Simulation summary

At the PET-OMAD-S (machine-learned potential) level, Pb3CdSnTe5 [R3m] shows a volume of 31.6 Å³ per atom. At the WC level, monoclinic K2ThSnSe4 [P2/m, monoclinic] shows a hole mass (harmonic mean over directions) of 0.567 m_e. According to r²SCAN, trigonal WVC [P-3m1, trigonal] has an energy of formation of -0.36 eV per atom. At the HSE06 level, Sr3Mg2Cu2As4 [P-3m1] shows a volume of 23.6 Å³ per atom. At the PBEsol level, tetragonal LaCoAl6 [P4/mmm, tetragonal] (remark: without LO-TO splitting) shows a top optical phonon of 424 cm⁻¹. According to LDA, cubic Be5Cu [F-43m, cubic] has a Poisson's ratio (Hill average) of 0.111, a longitudinal speed of sound in a polycrystal of 9.613 km/s, a transverse speed of sound in a polycrystal of 6.358 km/s and an elastic Debye temperature of 1030 K. At the r²SCAN+SOC level, cubic In3PtSn8 [Pm-3m, cubic] (remark: doubtful) shows a density of states within about 0.4 eV of the Fermi level of 0.371 states/eV per atom. According to PBEsol, tetragonal ordered Mg0.4Cd0.2Zn0.4S [I-4m2, tetragonal] has a birefringence (extraordinary less ordinary index) of -0.034. At the BLYP level, tetragonal MoRh [P4/mmm, tetragonal] shows a calculated band gap of 0.00 eV. In the lab, MoRh (phase not stated) shows a band gap of 0 eV (a metal, no gap). At the PET-OMat-S (machine-learned potential) level, hexagonal CaAu2Al [P6_3/mmc, hexagonal] shows an energy of formation of -0.67 eV per atom. According to M06, rhombohedral CdIn2PbO6 [R-3, rhombohedral] has a calculated band gap of 2.05 eV. According to rev-vdW-DF2+U, Cr2InGaO6 [Pm] has a largest spin moment on one atom of 2.930 μB. At the r²SCAN level, Ru7Pd [Im-3m] (remark: without LO-TO splitting) shows a top optical phonon of 237 cm⁻¹. At the PET-OMat-S (machine-learned potential) level, SrZnSi [P63/mmc] shows a lowest optical phonon at the zone centre (negative if imaginary) of 84.09 cm⁻¹. According to PBEsol, hexagonal Ba2Ag2AsBi [P-6m2, hexagonal] has a volume of 29.4 Å³ per atom. According to PBEsol, orthorhombic Hf2MoN [Immm, orthorhombic] has a density of states within about 0.2 eV of the Fermi level of 0.645 states/eV per atom, a mean Fermi velocity of 3.090 10⁵ m/s, a Drude plasma energy (mean over directions) of 3.520 eV and a resistivity times mean free path, ρλ (mean over directions) of 14.53 10⁻¹⁶ Ω m². At the r²SCAN level, tetragonal CaCo2SiGa [I4mm, tetragonal] (remark: without LO-TO splitting) shows a top optical phonon of 414 cm⁻¹. According to r²SCAN, monoclinic K2GeBr4 [C2/m, monoclinic] (+1% biaxial strain parallel to (001)) (remark: without LO-TO splitting) has a top optical phonon of 145 cm⁻¹. According to PBEsol, tetragonal ordered Zr0.5Ti1.5Ta [P4/mmm, tetragonal] has a lowest optical phonon at the zone centre (negative if imaginary) of 66.93 cm⁻¹. According to HSE06, AuCu5Ga2 [I4/mmm] (remark: doubtful: it includes the strain energy of another functional's geometry) has an energy of formation of -0.11 eV per atom. According to HSE06, orthorhombic Ba2C3 [Pnnm, orthorhombic] has a calculated smallest direct gap of 1.641 eV. According to r²SCAN, Cd2AlNO2 [Cmc21] (remark: doubtful) has a hole mass (harmonic mean over directions) of 2.580 m_e. At the r²SCAN level, orthorhombic GaGe [Cmc2_1, orthorhombic] shows a density of 5.551 g/cm³, a mean distance to the nearest neighbour of 2.457 Å, a lattice constant a of 3.029 Å, a lattice constant b of 7.840 Å, a lattice constant c of 7.173 Å and a mean distance from the Ga site to its 4 nearest neighbours of 2.512 Å. At the PET-MAD-S 1.6+D3(BJ) (machine-learned potential) level, tetragonal Ga2S5 [I4/m, tetragonal] shows an elastic constant C44 of 25.91 GPa, a Poisson's ratio (Hill average) of 0.158, a longitudinal speed of sound in a polycrystal of 4.736 km/s, a transverse speed of sound in a polycrystal of 3.018 km/s and an elastic Debye temperature of 361.6 K. At the r²SCAN level, tetragonal ordered CaSn0.5Ge0.5P2 [I-4, tetragonal] shows a calculated band gap of 1.26 eV. At the PET-OMat-S (machine-learned potential) level, trigonal Cd2HgS2Te [P3m1, trigonal] shows an elastic constant C44 of 11.92 GPa, a Poisson's ratio (Hill average) of 0.357, a longitudinal speed of sound in a polycrystal of 3.286 km/s, a transverse speed of sound in a polycrystal of 1.551 km/s and an elastic Debye temperature of 167.9 K. At the LDA level, monoclinic ordered Sc0.375In0.375Al0.25N [P2/m, monoclinic] shows a calculated band gap of 1.89 eV. According to r²SCAN, trigonal Mg3LaAl8 [P3m1, trigonal] has a lattice constant a of 5.556 Å, a lattice constant c of 8.762 Å, a density of 3.032 g/cm³ and a mean distance to the nearest neighbour of 2.839 Å. At the PBEsol level, CuPd2Sn [Fm-3m] shows a volume of 15.1 Å³ per atom. At the HSE06 level, orthorhombic LiRhF4 [Cmmm, orthorhombic] (uniaxial [010] strain of +2.4%) shows a volume of 11.7 Å³ per atom. At the HISS level, orthorhombic Ta2PtPd [Amm2, orthorhombic] shows a calculated band gap of 0.00 eV. According to SCAN+rVV10, triclinic ordered Lu2Se2.5S0.5 [P-1, triclinic] (remark: doubtful: the cell isn't fully relaxed) has an energy of formation of -2.04 eV per atom.